Calculated properties

1. amorphous Si<sub>3</sub>N<sub>4</sub> surface with 4.3 NH<sub>2</sub> nm⁻² and 4.3 NH nm⁻², reaction [C6H4N3]* + HfCl4 → Cl* + [C6H4N3]HfCl3 at a full inhibitor layer of benzotriazole (bound by benzotriazole + NH2* → C6H4N3* + NH3; 3.4 per nm²), less one molecule per cell,, cell footprint 1.16 nm²: r2SCAN+rVV10 (remark: an unconfirmed saddle; one patch of a glass that a learned potential made; the slab has a lower form) Bader atomic charge of the Si atom taking part in the reaction, at the transition state 3.08 e, Bader atomic charge of the N atom taking part in the reaction, at the transition state -0.17 e, Bader atomic charge of the Hf atom taking part in the reaction, at the transition state 2.50 e, Bader atomic charge of the Cl atom taking part in the reaction, at the transition state -0.73 e